formula & symmetry & case & theory & result \\
\hline
Heusler TiCo2Al & Fm-3m & Pb substituting for Al, 1 in 8 & LDA & density of states within about 0.4 eV of the Fermi level 0.730 states/eV per atom; spin polarisation near the Fermi level 16.92 %; net spin moment of the cell 7.298 μB; largest spin moment on one atom 0.577 μB \\
ZrSe$_2$Br$_2$ & P$\bar{1}$ & - & LDA & calculated band gap 1.12 eV \\
In4GaP2As3 & C2 & - & r2SCAN+D3(BJ)-ATM & formation energy -0.38 eV per atom \\
sodium copper chromium telluride (Na$_2$Cu$_2$CrTe$_4$) & C2/m & - & r2SCAN & formation energy -0.54 eV per atom \\